crystal; space group; case; theory; remark; result
Sm4RhSn4(121) surface; Pnma; -; r²SCAN; -; specific surface energy 1.01 J/m²
Y2Zr2N3; C2/m; -; r²SCAN; -; "shear modulus G 106 GPa; Young's modulus 260 GPa"
CuCd2InSe4; I-42m; neutral Cd vacancy, Cd-rich; r2SCAN+rVV10; -; E_f 2.12 eV
CaRu2Ge2; P4/nmm; -; r²SCAN; -; net magnetization 0.00 μ_B/atom
Cs6Rb3Al3H4F14; Immm; -; r²SCAN; -; ΔH_f -2.74 eV atom⁻¹
NaTaN2; P-62m; -; r²SCAN; -; "crystallographic density D_x 5.16 g/cm3; energy relative to competing phases 106 meV atom⁻¹; atomization energy per atom 5.66 eV atom⁻¹"
Zn4In3GaAs4Te4; P1; -; r2SCAN+rVV10; -; volume per atom 27.4 Å³/atom
AcVO4; I41/amd; (100) surface; r²SCAN; -; specific surface energy 0.50 J/m²
BaPbIn2Ge8N14; Cm; -; r²SCAN; -; "crystallographic density D_x 6.66 g/cm3; energy relative to competing phases 37 meV atom⁻¹; atomization energy per atom 4.34 eV atom⁻¹"
GaTiV2N2; P63/mmc; compare: mixture; RPBE against the same mixture relaxed again; -; energy above the competing-phase mixture (RPBE) -27 meV atom⁻¹
La37Ga36; Immm; -; r2SCAN+rVV10; the magnetic order is undecided; net magnetization 0.07 μ_B/atom
Ta4BeSi3As4; P-4m2; -; r²SCAN; -; ΔH_f -0.47 eV atom⁻¹
Ni2Ir3Ga3; R-3m; -; r²SCAN; -; "shear modulus G 96 GPa; Young's modulus 253 GPa"
kyanite-type Al2GeO5; P-1; -; r²SCAN; -; "crystallographic density D_x 4.43 g/cm3; energy relative to competing phases -12 meV atom⁻¹; atomization energy per atom 5.92 eV atom⁻¹"
ScHfSi4; Amm2; -; r²SCAN; -; ΔH_f -0.55 eV atom⁻¹
FeIrP6; C2/m; -; r²SCAN; -; "crystallographic density D_x 5.82 g/cm3; energy relative to competing phases 55 meV atom⁻¹; atomization energy per atom 4.52 eV atom⁻¹; total density of states (TDOS) at E_F 0.15 per eV per atom"